formula, symmetry, expt., theory, result
Bi2Sr3Te2S4, R-3m, -, DFT-HSE06, calculated min. direct gap 1.45 eV
CdSbP, C2, -, DFT-HSE06, calculated min. direct gap 1.35 eV; calculated electronic band gap Eg with SOC included 0.70 eV
WCa2O5, Pnma, -, DFT-HSE06, calculated min. direct gap 4.27 eV
GaCdAgTe3, C2221, -, DFT-HSE06, calculated min. direct gap 1.23 eV; calculated electronic band gap Eg with SOC included 0.98 eV
Fe2Sr3O5, Immm, -, DFT-HSE06, calculated min. direct gap 2.31 eV
tristrontium aluminate (Sr3Al2O6), R-3, Sr3Al2O6 (Pa-3): band gap = 6.3 eV, DFT-HSE06, calculated min. direct gap 4.93 eV
Ga3Sr3N5, P-1, -, DFT-HSE06, calculated min. direct gap 2.55 eV; calculated electronic band gap Eg with SOC included 2.55 eV
LuLi3Cl6, C2, -, DFT-HSE06, calculated min. direct gap 6.91 eV